Calculated properties

*C2H2 → *CHC + *H on t-MoSi2(112) (tetragonal phase, Si-terminated); harmonic transition-state theory on optB88-vdW//rev-vdW-DF2 (remark: the same calculation in rev-vdW-DF2 missed its lab check on barriers); decadic logarithm of the forward rate coefficient in s⁻¹ at 200 °C: 4.1; decadic logarithm of the forward rate coefficient in s⁻¹ at 300 °C: 5.7; decadic logarithm of the forward rate coefficient in s⁻¹ at 400 °C: 6.9; log10 kb (s⁻¹ per site, unit coverages) at 300 °C: 2.4; log₁₀ of the surface reaction probability per collision from the gas phase at 300 °C: 0.0
InAs in F-43m, intrinsic stacking fault on (111), with 2×10²⁰ free electrons per cm³; LDA on r²SCAN geometries (remark: not checked against measurements); planar fault energy: 37.0 mJ/m²
bare Pt(111) surface, C atom (in CO; bonded to O, and to 3 Pt of the surface) of the adsorbed product of the step Ru(dmbd)(CO)3 → Ru(dmbd)(CO)2* + CO* (dmbd = 2,3-dimethylbutadiene), adsorbed at an areal density of 0.94/nm²; r²SCAN on r²SCAN+rVV10 geometries (remark: the program warned about the relaxation's electronic state; the product may have lower forms); Bader effective charge of carbon in the ground state: 0.87 e; atoms-in-molecules (AIM) charge on C with the core vacancy present and its charge counted: 0.11 e; Bader electrons gained by the adsorbate upon core-hole creation (overestimates the charge transfer): 1.21
amorphous In-Ga-O with In:Ga = 1:5, Ga atom (bonded to 5 O; 3.05 Å from the defect) at an O vacancy holding two H (charge +2; as one H on metal and a hydroxyl; the missing O was bonded to 1 In and 3 Ga; nearest metals Ga at 1.9 Å, Ga at 2.2 Å, Ga at 2.3 Å, In at 2.5 Å and Ga at 3.6 Å); LAK on r²SCAN geometries (remark: such values missed their lab check; a learned potential made the glass; the sign means little, as η is near 1); ⁷¹Ga quadrupolar coupling constant C_Q: 16.7 MHz
boron nitride in F-43m, coherent (111) twin boundary, rotation-type twin, normal tensile strain ε⊥ = 3%, enthalpy at the fixed stress of that strain, twin-to-twin separation 34 Å; TASK on r²SCAN geometries (remark: not checked against measurements; a shift away from the gap comes only from the repetition); theoretical band-gap shrinkage: -0.053 eV; valence band edge shift with respect to the perfect crystal: 0.013 eV; CBM shift relative to the perfect crystal: 0.066 eV
amorphous-phase Ta2O5, reaction Ta-O + HF → Ta-F + H-O of one molecule with one Ta-O bond, scission of a representative 1.9 Å bond, with 6 O around the attacked tantalum and 3 Ta around the leaving oxygen, whose other bonds lie 125° and 140° from it; PBE0-D3(BJ) on r²SCAN+rVV10 geometries (remark: the same calculation in r2SCAN+rVV10 missed its lab check on reaction energies; a learned potential made the glass; the search is unsure in glasses with a metal; the molecule splits at another bond first; the attacked bond doesn't fully break); ΔE_rxn (vs. free molecule + empty glass, negative = favourable): 0.65 eV
H loss step SiHN(C(CH3)(NCH3))(CH3)* → SiN(C(CH3)(NCH3))(CH3)* + H* on the Si-terminated RhSi(011) slab (MnP prototype, cell axes b < a < c); r²SCAN+rVV10//rev-vdW-DF2 (remark: not checked against measurements); surface reaction energy ΔE, each adsorbate in its own cell: 0.04 eV
reaction Ir(acac)(CO)2* → Ir(CH3C(O)CC(CH3)O)(CO)2* + H* on Ir(111) precovered with 5.0 O per nm², 1.61 nm² cell, acac: acetylacetonate; RPBE//rev-vdW-DF2 (remark: the clean surface's cell may differ in width); change in transition-state energy from the clean surface, with both energies relative to the gas: 1.01 eV
(-111) facet of monoclinic HfO2 hydroxylated to 2.3 terminal and 2.3 bridging OH sites per nm², band of the bend of OH bonded to Hf (3 modes per cell) at the reacting site before the step O-H* + HfI4 → O-HfI3* + HI, cell area 1.3 nm²; r²SCAN+rVV10 (remark: not checked against measurements); IIR per cell (E ⊥ surface): 90 km/mol
isolated neutral Ca–Y atom pair, ΔE = E_pair − ΣE_atom, lowest electronic state identified; scalar-relativistic r²SCAN (remark: not checked against measurements); E_int at R = 2 Å: 3.077 eV; E_int at R = 2.2 Å: 1.404 eV; E_int at R = 2.4 Å: 0.535 eV; E_int at R = 2.6 Å: -0.028 eV; E_int at R = 2.8 Å: -0.432 eV
P-doped amorphous SiO2 (PSG) with eight Si atoms for every P atom (simulation cell Si32P4O74), one CO2 molecule, at the bottleneck of one simulation cell, within a ring of 7 Si, 1 P and 8 O, centered 2.04 Å from the nearest atom of the unperturbed glass, shortest contact C···O 2.48 Å; transition-state theory on r²SCAN+rVV10 (remark: not checked against measurements; the glass is a bond-switching model; may hold only below about 10^4 Pa; uncertain by an order of magnitude or more; a real film may be far more permeable); decimal logarithm of the permeability P (mol m⁻¹ s⁻¹ Pa⁻¹) of that simulation cell in the dilute-gas limit at 25 °C: -32.7
F-terminated β-Ga2O3(010) (11.6 F/nm²), reaction Ga* + 3 F* + H2O(g) → Ga vacancy + GaF2(OH)(g) + HF(g) at a top Ga atom (originally bonded to 3 F and 2 O), 1.37 nm² surface cell; RPBE//r²SCAN+rVV10 (remark: r2SCAN+rVV10 missed its lab check on which materials etch; the surface is metastable, as it has a lower form); ΔE_overall per atom removed: 2.39 eV